compound & space group & case & theory & remark & result \\
\hline
proton bound to oxygen at the 180-degree domain wall on (010) in polar orthorhombic (Pca21) HfO₂ & - & with the tetragonal pattern reversed and the polar layers in register, which is locally Pbca, charge +1, defect at (0.25, 0.75, 0.25) of the non-polar parent's cell, 3-fold O site, one defect per 53 Å² of wall, wall moving with oxygen staying in its cation tetrahedron & r2SCAN on r2SCAN+rVV10 geometries & not checked against measurements & barrier for the same area of wall without the defect 2.063 eV \\
gaseous TiCl3(NH3) & - & name: amminetrichlorotitanium & ωB97M-V//ωB97X-D3(BJ) & not checked against measurements; unsure, as CCSD(T) disagrees & vertical ionization energy 8.02 eV; adiabatic ionization energy 7.61 eV \\
amorphous SiO₂ with a surface F density of 4.1 nm⁻² & - & MoCl5 adsorbed, 1.45 nm² cell, gas at 10 Pa & transition-state theory on optB88-vdW//r2SCAN+rVV10 & not checked against measurements; one patch of a glass that a learned potential made; the slab has a lower form & log10 of the equilibrium fractional coverage by the intact molecule, ignoring reactions (250 °C) -6.1 \\
HCO on F-precovered Ir(111) (11.6 F/nm²) & - & 1.03 nm² cell & rev-vdW-DF2 & - & shortest bond from adsorbate C to surface Ir 1.98 Å; shortest bond from adsorbate O to surface Ir 2.14 Å; C-H bond length within the adsorbate 1.11 Å; C-O bond length within the adsorbate 1.25 Å \\
gas-phase reaction MoOCl4 + Si(OH)2(OSiH3)2 → MoO(OSi(OH)(OSiH3)2)Cl3 + HCl & - & second reactant: a molecular model of a geminal silanol; surface modeled: silica & ωB97M-V//ωB97X-D3(BJ) & not checked against measurements & activation enthalpy at 298 K (from separated reactants, singlet path) 2.4 kJ/mol \\
coincidence interface of Si-terminated NiSi2(111) with Ta-terminated WC-type TaN(0001) & - & matched at 7:12 surface cells, rotated by 10.9°, TaN strained by -1% and -1% & r2SCAN & not checked against measurements; an idealized interface & work of cleaving inside the NiSi2, leaving its interfacial layer attached 2.13 J/m² \\
first TS of B-N cleavage (SiBN cluster model B(OH)₂-NHSiH₃, etchant HF with H₃O⁺, aqueous) & - & 3 further explicit waters, etchant at 1 mol/L, its parts already together, associative path; at this point: B-F forms and H transfer & ωB97M-V/SMD//B3LYP-D4 & - & B-N Wiberg bond order (bond to the leaving group) 0.72; intrinsic atomic orbital charge on the central B 0.93 e; intrinsic atomic orbital charge on the leaving N -0.84 e; B-F Wiberg bond order (forming bond) 0.18 \\
monoclinic hafnium oxide & P2₁/c & H–F complex (Hᵢ–F_O), charge -1, spin 1/2, on the O site with 3 Hf at a mean 2.08 Å, about C1 symmetry, nucleus: Hf with 7 O at 2.07 to 2.30 Å, 3.25 Å from the atom with the most spin & HSE06 & hardly checked against measurements for such a metal; this charge is never the stable one; the orbital term is left out, and may be large; the isotropic part lacks core polarization & principal ¹⁷⁷Hf hyperfine value (smallest in size) -2.27 MHz; principal ¹⁷⁷Hf hyperfine value (middle in size) -17.1 MHz; principal ¹⁷⁷Hf hyperfine value (largest in size) -21.8 MHz \\
gas-phase reaction SeMeCl → SeCl + Me & - & - & a collision-limit estimate on ωB97M(2)//PBE0-D3(BJ) & not checked against measurements & log10 of an upper bound on the high-pressure rate constant in s⁻¹ (200 °C) -11.9; log10 of an upper bound on the high-pressure rate constant in s⁻¹ (300 °C) -6.8; log10 of an upper bound on the high-pressure rate constant in s⁻¹ (400 °C) -3.3 \\
F⁻ attack on a Si(SiH₃)₂(OH)-GeH₃ cluster representing SiGe with Si–Ge bond rupture in aqueous medium & - & 3 further explicit waters, etchant at 1 mol/L, associative path & ωB97M-V/SMD//B3LYP-D4 & this method missed its lab check; rough, as its top isn't a saddle; a lower path may exist; ωB97M-V's barriers for Ge and SiGe are far above those from measured etch rates & Gibbs energy barrier at 25 °C (largest rise from the reactants or any minimum reached first) 54.9 kJ/mol; log10 of the Eyring rate per bond in s⁻¹ (25 °C, 1 mol/L of etchant) 3.2; log10 of the second-order Eyring rate constant per bond in L mol⁻¹ s⁻¹ (25 °C, dilute limit) 3.2 \\
non-crystalline Si₃N₄ with 4.3 surface NH₂ and 4.3 surface NH per square nanometer & - & reaction Mo(cht)(CO)3 → Mo(cht)(CO)2* + CO (Mo(cht)(CO)3 = tricarbonyl(cycloheptatriene)molybdenum), 1.16 nm² cell, gas at 10 Pa & transition-state theory on HSE06-D3(BJ)//r2SCAN+rVV10 & r2SCAN+rVV10 missed its lab check on sticking probabilities; its edge-sharing tetrahedra may be unusually reactive; one patch of a glass that a learned potential made; the slab has a lower form & Arrhenius activation energy of the reaction from the adsorbed state (250 °C) 1.50 eV; log10 of the rate constant of the reaction from the adsorbed state in s⁻¹ (250 °C) -2.3; log10 of the reverse rate constant in s⁻¹ (250 °C) 4.1; log10 of the reaction probability per collision (250 °C) -11.2 \\
gaseous WO2(OEt)2⁺ & - & doublet, cation of: diethoxodioxotungsten & ωB97X-D3(BJ) & - & highest Hirshfeld spin population on one lone O on the central W 0.88; Hirshfeld spin population on each ethoxo ligand 0 \\
Ru(0001), with a full layer of H in fcc hollows & - & C atom (in C11H24N3Zr, which has no bond to the surface; bonded to 3 H and N; C-N 1.44 Å) of reacted ZrCp(NMe2)3 (turned into C11H24N3Zr (with H from the slab, with no bond to the surface)), coverage 0.99 per nm² & PBEsol ΔSCF on r2SCAN+rVV10 geometries & its lab check passed, but had no case like this; other products may be lower; the hole is probably overscreened in this small cell; a charge-transfer final state, so the main line may lie higher & core-level C 1s binding energy (from the Fermi level, calibrated to one measured line) 286.28 eV \\
cubic rhodium aluminide & Pm-3m & V_Rh–H complex, H next to 1 Rh and 4 Al & r2SCAN & - & shortest H-Rh distance 1.64 Å; shortest H-Al distance 2.10 Å; distance of H from the nearest ideal Rh site (a vacated one) 1.34 Å \\
Br-loss channel forming AlBr⁻ in DEA to gaseous AlBr₂ & - & - & PBE0-D3(BJ)//ωB97X-D3(BJ) & not checked against measurements & thermochemical threshold energy at 0 K 2.10 eV \\
otherwise Cl-covered Ge(001)-2×1 & - & reaction SiH2Cl2(g) → SiHCl2* + H* (dissociative adsorption) at the two atoms of one dimer (bare Ge and bare Ge), 2.56 nm² cell & RPBE//r2SCAN+rVV10 & r2SCAN+rVV10 missed its lab check on barriers & activation barrier (from the adsorbed state) 0.86 eV; transition-state energy (relative to the separated reactants) 0.91 eV; reverse barrier 1.39 eV; overall barrier (largest rise from any state to a later one) 0.91 eV \\